Computed values

* gas-phase dissociation GeMe(NH2)2⁺ → GeMe(NH2)⁺ + NH2: ωB97M-V//ωB97X-D3(BJ) (remark: not checked against measurements) D(0 K) 4.14 eV
* the gas-phase dissociation GeH3I⁻ → GeH3 + I⁻: ωB97M-V//ωB97X-D3(BJ) (remark: not checked against measurements) D(0 K) 0.52 eV
* the gas-phase dissociation nBuSH⁻ (in loosely held pieces) → CH2CH2SH + C2H5⁻, parent molecule: 1-butanethiol: ωB97M-V//ωB97X-D3(BJ) (remark: not checked against measurements; the ion is at best metastable) D(0 K) 3.32 eV
* gas-phase dissociation AlBr3(thf)⁻ (in loosely held pieces) → AlBr3⁻ + THF, thf: tetrahydrofuran: ωB97M-V//ωB97X-D3(BJ) (remark: not checked against measurements) D(0 K) 0.28 eV
* breakup of the free negative ion RuI2(CO)⁻ into RuI(CO) and I⁻ fragments: ωB97M-V//ωB97X-D3(BJ) (remark: not checked against measurements; a ground state's spin is unsure) D(0 K) 2.68 eV
* gas-phase dissociation RuMe(CO)⁺ → Ru(CO) + CH3⁺: ωB97M-V//ωB97X-D3(BJ) (remark: not checked against measurements) D(0 K) 4.62 eV
* gas-phase dissociation Si(CH2Ph)Cl3⁻ → SiCl3 + CH2Ph⁻: ωB97M-V//ωB97X-D3(BJ) (remark: not checked against measurements) D(0 K) 3.07 eV
* gas-phase dissociation ZnH(OiPr)⁺ → Zn(OiPr)⁺ + H: ωB97M-V//ωB97X-D3(BJ) (remark: not checked against measurements) D(0 K) 2.53 eV
* SH⁻ + Y(SH)2 fragmentation channel of gas-phase Y(SH)3⁻: ωB97M-V//ωB97X-D3(BJ) (remark: not checked against measurements) D(0 K) 3.13 eV
* gas-phase dissociation SnEt⁺ → Sn + C2H5⁺: ωB97M-V//ωB97X-D3(BJ) (remark: not checked against measurements; an atom's spin-orbit lowering may be too small) D(0 K) 3.38 eV
* BH(OH)⁺ formation via neutral loss of OH from BH(OH)2⁺ in the gas phase: ωB97M-V//ωB97X-D3(BJ) (remark: not checked against measurements) D(0 K) 2.07 eV
* fragmentation pathway [SiHFBr2]⁺ → SiHFBr + [Br]⁺ (gas phase): ωB97M-V//ωB97X-D3(BJ) (remark: not checked against measurements) D(0 K) 5.18 eV
* unimolecular decomposition of the free SiFI3 cation to I + SiFI2⁺: ωB97M-V//ωB97X-D3(BJ) (remark: not checked against measurements) D(0 K) 1.05 eV
* gas-phase dissociation Ta(NtBu)Br3⁺ → Ta(NtBu)Br2⁺ + Br: ωB97M-V//ωB97X-D3(BJ) (remark: not checked against measurements) D(0 K) 2.74 eV
* the gas-phase dissociation HfF2(NH2)⁻ → HfF(NH2)⁻ + F: ωB97M-V//ωB97X-D3(BJ) (remark: not checked against measurements) D(0 K) 7.09 eV
* the gas-phase dissociation SiH(NSi2H6)⁻ → SiH⁻ + NSi2H6: ωB97M-V//ωB97X-D3(BJ) (remark: not checked against measurements) D(0 K) 4.26 eV
* gas-phase dissociation NC4H8⁺ (rearranged) → C4H7N (SMILES C1=NCCC1) + H⁺, parent molecule: the neutral radical of the pyrrolidino ligand: ωB97M-V//ωB97X-D3(BJ) (remark: not checked against measurements) D(0 K) 9.53 eV
* ZrCl2(NH2)⁺ formation via neutral loss of NH2 from ZrCl2(NH2)2⁺ in the gas phase: ωB97M-V//ωB97X-D3(BJ) (remark: not checked against measurements) D(0 K) 2.19 eV
* gas-phase dissociation SeCl(NEtMe)⁻ (in loosely held pieces) → SeCl + NEtMe⁻: ωB97M-V//ωB97X-D3(BJ) (remark: not checked against measurements) D(0 K) 3.39 eV
* elimination of a neutral Br atom from gaseous CH2ClBr⁻ (a loosely bound anionic complex) to form CH2Cl⁻: ωB97M-V//ωB97X-D3(BJ) (remark: not checked against measurements) D(0 K) 2.89 eV
* gas-phase dissociation SiEtF⁺ → SiEt⁺ + F: ωB97M-V//ωB97X-D3(BJ) (remark: not checked against measurements) D(0 K) 4.43 eV
* Rh⁻ + NO dissociation channel of gaseous Rh(NO)⁻: ωB97M-V//ωB97X-D3(BJ) (remark: not checked against measurements; unsure, as CCSD(T) disagrees; an atom's spin-orbit lowering may be too small) D(0 K) 1.99 eV
* gas-phase dissociation ZrCl3(OiPr)⁻ → ZrCl3⁻ + OiPr: ωB97M-V//ωB97X-D3(BJ) (remark: not checked against measurements; a ground state's spin is unsure) D(0 K) 4.67 eV
* the gas-phase dissociation GeH3Me⁺ (in loosely held pieces) → GeH3 + CH3⁺: ωB97M-V//ωB97X-D3(BJ) (remark: not checked against measurements) D(0 K) 3.42 eV
* gas-phase dissociation NbO(OMe)3⁺ → NbO(OMe)2⁺ + OCH3: ωB97M-V//ωB97X-D3(BJ) (remark: not checked against measurements) D(0 K) 2.19 eV
* gas-phase dissociation SnMe2(NMe2)⁻ → SnMe(NMe2) + CH3⁻: ωB97M-V//ωB97X-D3(BJ) (remark: not checked against measurements) D(0 K) 2.89 eV
* unimolecular decomposition of the free NH2Br cation to Br + NH2⁺: ωB97M-V//ωB97X-D3(BJ) (remark: not checked against measurements) D(0 K) 3.89 eV
* unimolecular decomposition of the free C2H5 cation to H + C2H4⁺, parent molecule: ethyl radical: ωB97M-V//ωB97X-D3(BJ) (remark: not checked against measurements) D(0 K) 3.77 eV
* CH2F loss from the weakly bound gas-phase complex CHF2CF2CH2F⁻ to give CHF2CF2⁻, parent molecule: 1,1,2,2,3-pentafluoropropane: ωB97M-V//ωB97X-D3(BJ) (remark: not checked against measurements; the ion is at best metastable) D(0 K) 2.38 eV
* fragmentation pathway [GeF2Cl]⁺ → GeF2 + [Cl]⁺ (gas phase): ωB97M-V//ωB97X-D3(BJ) (remark: not checked against measurements) D(0 K) 5.13 eV
* the gas-phase dissociation Si(OMe)(OEt)⁻ → Si(OEt)⁻ + OCH3: ωB97M-V//ωB97X-D3(BJ) (remark: not checked against measurements; more diffuse functions might bind the anion more; the ion is at best metastable) D(0 K) 4.13 eV
* gas-phase dissociation InMe(OtBu)⁺ → In(OtBu)⁺ + CH3: ωB97M-V//ωB97X-D3(BJ) (remark: not checked against measurements) D(0 K) 2.53 eV